First-principles data

1. BaBi2Al2O7 in R32, As substituting for Bi, 1 in 8: r²SCAN+D3(BJ)-ATM substitutional energy -0.73 eV
2. LaPd4In2, (101)-oriented film, film thickness ~9 Å, plane indexed on the ordered lattice: HSE06 hybrid DFT calculated band gap Eg 0.00 eV
3. ZrPtNi4 in F-43m, no. 216: HISS bulk modulus B0 225 GPa
4. NbAu2 in I4/mmm, no. 139, niobium-site hafnium, on 1 of 9 sublattice sites: DFT (PBEsol) mean density of states in a window of roughly ±0.4 eV centred on EF 0.639 states/eV per atom